{"compound": "aqueous conversion of [In(C2H3N)(H2O)5]³⁺ (octahedral, singlet, ligand bound by 1 N) to [In(C2H3N)(H2O)6]³⁺ (pentagonal bipyramidal, singlet, ligand bound by 1 N)", "system": "balanced by liquid water; ligand, in any protonation state: acetonitrile", "method": "LC-ωPBE-D3(BJ)/SMD//B3LYP-D4 with no outer waters", "remark": "not checked against measurements", "standard Gibbs energy change at 25 °C [kJ/mol]": 27.2}
{"compound": "4H-SiC", "system": "B–O defect pair (B_C–O_i), ground-state structure at each charge state q", "method": "DD-r2SCAN", "remark": "not checked against measurements", "lowest principal value of the elastic dipole (positive if it expands the crystal) (charge -1, Fermi level at the valence band top) [eV]": 12.8, "middle principal value of the elastic dipole (positive if it expands the crystal) (charge -1, Fermi level at the valence band top) [eV]": 13.9, "highest principal value of the elastic dipole (positive if it expands the crystal) (charge -1, Fermi level at the valence band top) [eV]": 36.8}
{"compound": "Ru(0001)-(2×2) with 0.25 ML of O in hcp sites", "system": "N atom (bonded to H and 2 Si) of intact adsorbed SiMe3(NHSiMe3), adsorbate coverage of 0.99 per nm²", "method": "PBEsol ΔSCF on r2SCAN+rVV10 geometries", "remark": "its lab check passed, but had no case like this", "core-level N 1s binding energy (from the Fermi level, calibrated to one measured line) [eV]": 397.54}
{"compound": "wurtzite GaN", "space_group": "P63mc", "system": "interstitial Mo, net spin 0 μB at charge +4 and 1 μB at charge +3, in a metastable form at charge +3", "method": "DD-r2SCAN + one-dimensional multiphonon theory with HSE06 coupling", "remark": "a lower electronic state was found; from an extrapolated curve; other routes probably dominate; such values missed their lab check badly, and real capture can be far faster", "direct multiphonon capture cross-section at 300 K (electron capture at charge +4) [cm²]": 1e-20}
{"compound": "interstitial O in a stack of monoclinic HfO2(001) between Ti3AlC(001) electrodes", "system": "7.6 Å from the electrode's outer plane at interface 1, in the monoclinic HfO2, 7.5×10¹³ per cm²", "method": "HSE06", "remark": "one site in one model; the defect moves or rebonds away from this site; a lone defect's would differ; run without spin; only one void was searched; not checked against measurements", "formation energy at the electrode's Fermi level (against O2 molecules) [eV]": -4.71}
{"compound": "adsorbate-free Si(001)-(2x1)", "system": "band of the Si-H stretch of SiH3 bonded to Si (the lower in wavenumber of 2 such; one mode per cell) at the reacting site after the step Si2H6(g) → Si2H5* + H* (at the two atoms of one dimer (bare Si and bare C)), computational cell 2.4 nm² in area", "method": "PBEsol", "remark": "the product may have lower forms", "mean length of the stretching bonds [Å]": 1.547}
{"compound": "gas-phase dissociative ionization e⁻ + tBu-amd → CH3C(N)NC(CH3)3 + tBu⁺ + 2 e⁻", "system": "parent molecule: the neutral radical of the N,N'-di-tert-butylacetamidinato ligand", "method": "B2GP-PLYP-D3(BJ)//ωB97X-D3(BJ)", "remark": "not checked against measurements", "thermochemical threshold energy at 0 K [eV]": 9.49}
{"compound": "glassy InGaZnO4", "system": "Zn atom (neighbours O at 1.97, 2.05, 2.12 and 2.15 Å; H at 1.70 Å; nearest metal Ga at 2.87 Å; 1.7 Å from the defect) at interstitial H (charge -1; as H on metal; nearest metals Zn at 1.7 Å, Ga at 1.9 Å, In at 3.0 Å, In at 3.3 Å and Zn at 3.4 Å)", "method": "r2SCAN", "remark": "such values missed their lab check; a learned potential made the glass; usually not the lowest form at this charge", "quadrupole coupling C_Q of ⁶⁷Zn [MHz]": -12.7, "field-gradient asymmetry η": 0.70}
{"compound": "the reactant complex of the gas-phase reaction CH3CH2SH + Si(O)(OSiH3)3 → CH2CH2SH + Si(OH)(OSiH3)3", "system": "doublet; second reactant: a molecular model of a non-bridging oxygen, which is an Si-O radical; surface modeled: silica", "method": "PW6B95-D3(BJ)//ωB97X-D3(BJ)", "remark": "not checked against measurements", "enthalpy at 298 K relative to the separated reactants [kJ/mol]": -73.7}
{"compound": "first transition state in the aqueous cleavage of the Si-N bond of Si(NH2)(OH)2-NH2 (a cluster model of silicon nitride) by acid hydrolysis with H3O⁺", "system": "3 further explicit waters, etchant at 1 mol/L, associative path; at this point: Si-O forms", "method": "ωB97M-V/SMD//B3LYP-D4", "Si-N Wiberg bond order (bond to the leaving group)": 0.54, "intrinsic atomic orbital charge on the central Si [e]": 1.88, "intrinsic atomic orbital charge on the leaving N [e]": -0.79, "Si-O Wiberg bond order (forming bond)": 0.05}
{"compound": "an isolated pair of neutral Y and Ir atoms", "system": "lowest electronic state found, classical scattering by the repulsive part of the potential, by centre-of-mass energy", "method": "scalar-relativistic MP2", "remark": "not checked against measurements; far from CCSD(T), as second order isn't enough", "momentum-transfer cross section (at 100 eV) [Å²]": 4.80, "momentum-transfer cross section (at 300 eV) [Å²]": 3.27}
{"compound": "Langmuir–Hinshelwood step Al(CH3)3* + Ti(N(CH3)2)2Cl2* → Al(CH3)3Cl* + Ti(N(CH3)2)2Cl* on the Al-terminated Al3Ti(110) facet", "method": "optB88-vdW//rev-vdW-DF2", "remark": "this method puts whole depositions too far uphill", "reaction energy (each species adsorbed separately) [eV]": 0.29}